First-principles data

compound & functional & shortest bond from adsorbate C to surface Ti [Å] & longest C-C bond length within the adsorbate [Å] \\
\hline
adsorbate cyclo[CH$_2$CH$_2$CH$_2$CH$_2$CH] on a TiN(100) slab with N and Ti both in the terminating layer & rev-vdW-DF2 & 2.22 & 1.55 \\